DFT results

orthorhombic RuB$_{2}$, Si-for-Ru substitution, Si doping level: 25% by rSCAN → near-Fermi-level density of states (DOS, window half-width ≈ 0.4 eV) 0.318 states/eV per atom
InGa$_{3}$N$_{2}$As$_{2}$ (No. 156) by r2SCAN meta-GGA → incompressibility 91 GPa